Cu5Ga2Al3O10 (R-3m) / HSE06 / calculated band-gap energy 2.94 eV
RaTe (Fm-3m) / r2SCAN+rVV10 / calculated band-gap energy 2.16 eV
SrMgZnTeO6 (P-3) / HSE06 / calculated band-gap energy 4.49 eV
ZrSn2Se4 (Pbam) / r2SCAN / calculated band-gap energy 0.88 eV
AgBe3AlTe5 (P1) / DD-RSH-CAM with spin-orbit coupling / calculated band-gap energy 2.60 eV
Hg2Zn3Se3 (Pmm2) / r2SCAN+rVV10 / calculated band-gap energy 0.00 eV
Ce2Dy6Lu4Pt3Al2Sn7O42 (P-3m1) / HSE06 (remark: 4f levels left out) / calculated band-gap energy 1.99 eV
NaInAs2 (P-42_1m) / HSE06 / calculated band-gap energy 0.91 eV